Computed values

DFT (PBEsol) run on matlockite-type BaFI (space group P4/nmm), Iᵢ× defect, 24-site supercell (remark: doubtful) finished: net spin moment of the cell = 0.333 μB, largest spin moment on one atom = 0.069 μB
SCAN run on MgCdS2 (space group P3m1), P substituting for S (next to 1 Cd and 3 Mg), 1 in 18 finished: net spin moment of the cell = 1 μB, largest spin moment on one atom = 0.284 μB
DFT (PBE) run on boron nitride, C_N defect in a sheet, 6.25% C-doped finished: net spin moment of the cell = 1 μB, largest spin moment on one atom = 0.284 μB
MS2 run on beta-silicon nitride, Sb_Si defect, substitution level 1/12 (remark: doubtful) finished: net spin moment of the cell = 0.500 μB, largest spin moment on one atom = 0.091 μB